First-principles data

crystal  space group  system  theory  remark  result
HfFeAg₄  F4̄3m, cubic  -  r2SCAN  -  N(E) within ~0.4 eV of EF 0.906 states/eV per atom; spin polarisation in the vicinity of the Fermi level -47.36 %; highest zone-center phonon frequency of the computed cell 300.6 cm^-1; largest local magnetic moment (spin contribution) 3.160 Bohr magnetons
La2FeRuGe2  P21/m  2 + 2 superlattice  LDA  -  N(E) within ~0.4 eV of EF 0.815 states/eV per atom
Ta₂Pd₅Ir₅  P2/m, monoclinic  1 + 1 superlattice  PBEsol  -  cell volume per atom 14.6 A^3/atom
NbNiPt  Pmmm, orthorhombic  1 + 1 superlattice  PBEsol  -  formation enthalpy -0.52 eV atom⁻¹
DyCuOTe  P4/nmm  -  r2SCAN-L  doubtful: it includes the strain energy of another functional's geometry  formation enthalpy -1.87 eV atom⁻¹
Co₃Ni₃Pt₂  Pmmm, orthorhombic  1 + 1 superlattice  PBEsol  -  N(E) within ~0.4 eV of EF 1.230 states/eV per atom; spin polarisation in the vicinity of the Fermi level -59.89 %; largest local magnetic moment (spin contribution) 1.753 Bohr magnetons; MAE (positive for easy axis) 0.114 meV per atom; magnetocrystalline anisotropy constant K (K > 0 for an easy axis) 1.558 MJ/m³; atomic orbital magnetic moment (most magnetic element) 0.076 Bohr magnetons
Hf₂GaB  R3m, rhombohedral  -  PBEsol  -  N(E) within ~0.4 eV of EF 0.780 states/eV per atom
In₄HgSeTeS  P2/m, monoclinic  1 + 1 superlattice  LDA  doubtful: it includes the strain energy of another functional's geometry  formation enthalpy -0.35 eV atom⁻¹